RbNaS (space group P4/nmm) by r2SCAN+rVV10 => rubidium electric field gradient (Vzz) 0.98 ×10²¹ V/m², ηQ(Rb) 0.00, absolute value of eQV_zz/h at the rubidium nucleus 3.17 MHz, highest-frequency Rb NQR line 1.59 MHz, sodium electric field gradient (Vzz) 0.26 ×10²¹ V/m², ηQ(Na) 0.00
YAg2F6 (yttrium silver fluoride) (space group Immm) by DFT-r2SCAN => atomic volume 13.8 Å³/atom
Na4Al3Si3O12 (space group P-43n) by DFT-r2SCAN => bulk modulus of elasticity 30.3 GPa
Sc5CSe5 (space group C2/m) by DFT-r2SCAN => real dielectric function ε1(633 nm) 11, imaginary part of the dielectric function at 633 nm 3.6
Ba3CaRuO6 (barium calcium ruthenium oxide) (space group R-3c) by DFT-r2SCAN => ab-plane effective electron mass 8.1 m_e, electron effective mass me* along the c direction 12 m_e
Sc5GaTe4 (scandium gallium telluride) (space group I4/m) by DFT-HSE06 => calculated electronic band gap Eg with SOC included 0.00 eV
ScFe4Zn intermetallic (space group F-43m) by DFT-r2SCAN => real dielectric function ε1(633 nm) -3.9, imaginary part of the dielectric function at 633 nm 17
SrFe2Ge2 (strontium iron germanide) (space group C2/m) by DFT-r2SCAN => elastic constant C46 4.9 GPa
VPt6Al intermetallic (space group P4/mmm) by DFT-r2SCAN => volume scaling exponent of the magnetic moment 1.63, bulk modulus of elasticity 252 GPa
K2MnI2Cl2 (space group C2/m) by r2SCAN+U+rVV10 => energy above the convex hull 42 meV per atom, ρ 3.32 g/cm^3, formation enthalpy with spin-orbit coupling -1.630 eV per atom
Sc6SbAs5 (space group C2/m) by DFT-r2SCAN => ħω_p (intraband, unscreened) 2.63 eV, lowest bulk plasmon energy 0.62 eV, width of the transparent window on the high-energy side of the plasmon 0.00 eV, absorptance averaged over the solar spectrum in the opaque limit 57 %, daylight transmittance of a 10 nm film 30 %, width of the hyperbolic frequency range 0.00 eV
CrV(P2O7)2 (space group P1) by r2SCAN+U => a-axis electron effective mass 1.1 m_e
CsHoCoSe3 (cesium holmium cobalt selenide) (space group Cmcm) by r2SCAN+rVV10 => highest spin magnetic moment μ_spin in any atom-centred sphere with 4f moments left out 2.29 μB
Nb3MoRu intermetallic (space group Cmcm) by DFT-r2SCAN (remark: metallic, and in good metals electrons carry most of the heat) => B/G 2.32, longitudinal sound velocity 6.12 km s⁻¹, vt 3.20 km s⁻¹, average sound speed v_avg 3.58 km s⁻¹, Debye temperature 419 K, κ_min 1.1 W/(m·K)
BaCoBr4 (space group I41/amd) by r2SCAN+U+rVV10 => absolute value of eQV_zz/h at the cobalt nucleus 17.3 MHz, highest-frequency Co NQR line 3.70 MHz, bromine electric field gradient (Vzz) 18.9 ×10²¹ V/m², ηQ(Br) 0.40, absolute value of eQV_zz/h at the bromine nucleus 141 MHz, highest-frequency Br NQR line 72.2 MHz
In6TeO12 (space group R-3) by DFT-HSE06 => calculated Eg 2.87 eV
Ta6MoCr intermetallic (space group I4/mmm) by DFT-r2SCAN => atomic volume 17.0 Å³/atom
Y2NiPt3Ga2 intermetallic (space group P3m1) by DFT-r2SCAN => DOS at EF with SOC 0.48 per eV per atom
Pd8SnAs2 (space group C2/m) by DFT-r2SCAN => width of the hyperbolic frequency range 0.00 eV, avg. Im ε_inter for λ from 800 to 2500 nm 33
IrAg2Ga8 intermetallic (space group C2/m) by DFT-r2SCAN => optical absorption per unit volume of a small spherical particle in water between 400 and 700 nm 10 μm²/μm³, optical absorption per unit volume of a small spherical particle in water between 700 and 1350 nm 3.2 μm²/μm³
Rb2MgNpS4 (rubidium magnesium neptunium sulfide) (space group P2/m) by r2SCAN+rVV10 => atomic volume 25.9 Å³/atom
LaFeRu intermetallic (space group Imma) by DFT-r2SCAN => shear modulus 25.1 GPa, modulus of elasticity 70.1 GPa, Poisson's ratio 0.40, ρ 8.86 g/cm^3, bulk modulus of elasticity 114 GPa, universal elastic anisotropy (AU) 1.0
La2Pd2Ga intermetallic (space group C2/m) by DFT-r2SCAN => DOS at EF 0.78 per eV per atom
CaAgSn2 intermetallic (space group Cmcm) by DFT-r2SCAN => number of 4d electrons per silver atom in filled states 9.8, occupied Ag 4d band center relative to the Fermi level -5.54 eV, number of 5s electrons per tin atom in filled states 1.5, occupied Sn 5s band center relative to the Fermi level -7.63 eV, number of 5p electrons per tin atom in filled states 3.2, occupied Sn 5p band center relative to the Fermi level -2.88 eV
RbMoBr6 (rubidium molybdenum bromide) (space group C2/c) by r2SCAN+U+rVV10 => closest Mo–Br contact distance 2.48 Å, closest Rb–Br contact distance 3.42 Å
FeNi2 intermetallic (space group I4_1/amd) by DFT-r2SCAN => orbital-resolved DOS at EF for Fe 3d (eV⁻¹ per Fe atom) 1.20, orbital-resolved DOS at EF for Ni 3d (eV⁻¹ per Ni atom) 0.67
MgAl2S4 (space group R-3m) by r2SCAN+rVV10 shifted to the HSE06 gap => long-wavelength index of refraction 2.17, electronic dielectric constant 4.73, RI at 589 nm 2.25, double refraction at long wavelengths 0.054, birefringence Δn at 589 nm 0.066, Abbe value 23
KTl2NpBr6 (potassium thallium neptunium bromide) (space group P2_1/c), Mössbauer signal from 237Np nuclei by DFT-r2SCAN => isomer shift at Np nuclei (NpAl2 standard) 29 mm/s
helvite (Be3Mn4Si3O12S) by r2SCAN+U => closest Be–O contact distance 1.63 Å, closest Si–O contact distance 1.63 Å, closest Mn–O contact distance 2.07 Å, closest Mn–S contact distance 2.46 Å
MnCoAs (manganese cobalt arsenide) (space group Pnma) by DFT-r2SCAN => ρλ along the worst axis 72.7 ×10⁻¹⁶ Ω m², current spin polarization 13 %
Ag2Au3Al (space group Cmmm) by DFT-r2SCAN => closest Au–Al contact distance 2.69 Å, closest Ag–Au contact distance 2.79 Å
K3Na2LiTeO6 (space group Cc) by r2SCAN shifted to the HSE06 gap => long-wavelength index of refraction 1.67, electronic dielectric constant 2.80, RI at 589 nm 1.70, double refraction at long wavelengths 0.020, birefringence Δn at 589 nm 0.021, Abbe value 41